## HfO2 in Pca21, F on O's site next to La on Hf's site, charge -1, spin 1/2, on the O site with 3 Hf at a mean 2.10 Å, about C1 symmetry, nucleus: O with 3 Hf at 2.08 to 2.17 Å and 1 La at 2.77 Å, 2.17 Å from the atom with the most spin
hybrid DFT (HSE06) results
remark: this charge is never the stable one; the electron may be partly the host's own
isotropic ¹⁷O hyperfine coupling a: -12.7 MHz
axial ¹⁷O hyperfine coupling b (A∥ = a + 2b): -5.62 MHz
quadrupole coupling eQVzz/h of ¹⁷O: 1.60 MHz
field-gradient asymmetry η: 0.47
net spin on the atom (in its Voronoi cell): 0.071 electrons
net s spin on the atom (in its PAW sphere): 0.001 electrons